DFT results

| compound | symmetry | theory | result |
|---|---|---|---|
| Hf3N | R-3c, rhombohedral | r2SCAN | imaginary dielectric function ε_2 (interband only) at 0.5 eV 23; imaginary dielectric function ε_2 (interband only) at 0.75 eV 25; imaginary dielectric function ε_2 (interband only) at 1 eV 23; imaginary dielectric function ε_2 (interband only) at 1.25 eV 23; imaginary dielectric function ε_2 (interband only) at 1.5 eV 25; imaginary dielectric function ε_2 (interband only) at 2 eV 18 |
| KNaY2F8 | Pmmm, orthorhombic | r2SCAN | DOS effective mass m_d* of the conduction band 0.68 m0; N_C (300 K) 1.4e+19 per cm³; energy difference between the first and second conduction bands 0.25 eV; hole mass 3.2 m0; density of states effective mass of holes 4.4 m0; N_v at 300 K 2.3e+20 per cm³ |